{"compound": "SnMn2F8", "space_group": "C2/m", "method": "r2SCAN+U", "shear modulus μ [GPa]": 23.9, "E [GPa]": 63.5, "Poisson ratio (ν)": 0.33, "crystallographic density Dx [g/cm^3]": 4.54, "bulk modulus B [GPa]": 49.5, "universal anisotropy index A^U": 2.9}
{"compound": "Al11S16", "space_group": "P-4m2", "method": "r2SCAN", "shear modulus μ [GPa]": 38.0, "E [GPa]": 99.1, "Poisson ratio (ν)": 0.30, "crystallographic density Dx [g/cm^3]": 2.72, "bulk modulus B [GPa]": 83.5, "universal anisotropy index A^U": 1.1}
{"compound": "CaYb2SbBr3", "space_group": "P4/mmm", "method": "r2SCAN+rVV10", "number of electrons in occupied 5d states per Yb atom": 1.3, "DOS-weighted average of E − E_VBM over occupied Yb 5d states [eV]": -4.69, "number of electrons in occupied 4f states per Yb atom": 13.9, "DOS-weighted average of E − E_VBM over occupied Yb 4f states [eV]": -0.21, "number of electrons in occupied 5s states per Sb atom": 1.4, "DOS-weighted average of E − E_VBM over occupied Sb 5s states [eV]": -9.80}
{"compound": "VTaSr2O6", "space_group": "I4/m", "method": "r2SCAN+U", "m*_DOS (electrons) [m0]": 1.8, "300 K effective density of conduction-band states NC [cm^-3]": 5.8e+19, "energy of the next same-spin conduction band above the lowest conduction band [eV]": 0.81, "hole effective mass mh* [m0]": 7.7, "DOS effective mass m*_DOS (holes) [m0]": 14, "effective DOS Nv (T = 300 K) [cm^-3]": 1.3e+21}
{"compound": "Mo3Er2Si4", "space_group": "P2_1/c", "method": "r2SCAN", "ΔHf [eV/atom]": -0.72}
{"compound": "Sn2AgNiLa", "space_group": "P4/nmm", "method": "r2SCAN", "ΔHf [eV/atom]": -0.58}
{"compound": "GaZnSr2", "space_group": "P2_1/m", "method": "r2SCAN", "unsigned quadrupole coupling constant (QCC) of Ga [MHz]": 16.7, "highest Ga NQR frequency [MHz]": 9.60}
{"compound": "Sn2Pd2La", "space_group": "P4/nmm", "method": "r2SCAN", "optical absorption per unit volume of a small spherical particle in water between 400 and 700 nm [μm²/μm³]": 24, "optical absorption per unit volume of a small spherical particle in water between 700 and 1350 nm [μm²/μm³]": 7.2}
{"compound": "Pd4Ca3Ge2", "space_group": "C2/m", "method": "r2SCAN", "closest Pd–Ge contact distance [Å]": 2.55, "closest Ca–Pd contact distance [Å]": 2.96}
{"compound": "OsNa2O5", "space_group": "Cc", "method": "r2SCAN", "pressure coefficient of the band gap dE_g/dP [meV/GPa]": 11.5, "calculated band gap volume deformation potential [eV]": -0.35, "calculated dE_g^dir/d ln V [eV]": -0.11, "bulk modulus B [GPa]": 30.3}
{"compound": "TiCuKSe3", "space_group": "P2_1/m", "method": "r2SCAN shifted to the HSE06 gap", "RI (long-wavelength limit)": 3.08, "clamped-ion dielectric permittivity ε(∞)": 9.50, "n(589 nm)": 3.23, "long-wavelength refractive-index anisotropy": 0.828, "birefringence (λ = 589 nm)": 0.749, "optical absorption edge at 1 μm⁻¹ (direct transitions only) [eV]": 0.89}
{"compound": "SnCoAs", "space_group": "Pmn2_1", "method": "r2SCAN", "principal EFG component Vzz at the As site [×10²¹ V/m²]": -13.1, "EFG asymmetry (As)": 0.47, "unsigned quadrupole coupling constant (QCC) of As [MHz]": 98.2, "highest As NQR frequency [MHz]": 50.9}